| formula | space group | case | method | remark | result |
|---|---|---|---|---|---|
| L10 MnIr | P4/mmm | (101) surface, slab: large | RPBE | - | H adsorption energy (RPBE) -0.52 eV; S adsorption energy (RPBE) -1.95 eV; DFT-RPBE ΔΔE_ads(H − S) 1.43 eV |
| RbAuSe | Cmcm | - | DD-r²SCANH with spin-orbit coupling | - | computed bandgap energy 3.28 eV |
| ErBi₃O₆ | R3̄ | - | HSE06 | 4f levels left out | computed direct band gap 3.71 eV; computed band gap with SOC 3.46 eV |
| CdZnSe₂ | P4̄m2 | - | r2SCAN | - | bulk modulus K 58 GPa |